Compound & Symmetry & Case & Theory & Remark & Result \\
\hline
ReWO6 & Pmma & - & DFT-LDA & doubtful: it includes the strain energy of another functional's geometry & formation energy -2.13 eV atom⁻¹ \\
BiSbTe3 & Cm & ordering with Cm symmetry, 41% of pairs unlike & PET-OMat-S+D3(BJ) (machine-learned potential) & - & volume 33.0 Å^3/atom \\